First-principles data

| Formula | Space group | Method | Remark | net magnetization [Bohr magnetons per atom] |
|---|---|---|---|---|
| Nb15VMn15Si | R3m | r2SCAN | - | 0.00 |
| Te7O6F30 | #2 | r2SCAN+rVV10 | - | 0.00 |
| HfBa6O8 | #225 | r2SCAN | - | 0.00 |
| La3Ga3Mo2O12 | P1 | r2SCAN | - | 0.00 |
| CaNiAl2 | Cmcm | r2SCAN+rVV10 | - | 0.00 |
| RbCuC2 | P4/mmm | r2SCAN | - | 0.00 |
| CuYO3 | #5 | r2SCAN+U | the magnetic order is undecided | 0.02 |
| YB2C | Pbam | r2SCAN | - | 0.00 |
| Th4Mg3Si2 | Amm2 | r2SCAN | - | 0.00 |
| Lu5TaN6 | C2/m | r2SCAN | - | 0.00 |
| OsSn12Ti3O32 | #69 | r2SCANh | the magnetic order is undecided | 0.04 |
| Sc3BiAs | Pnma | r2SCAN | the magnetic order is undecided | 0.14 |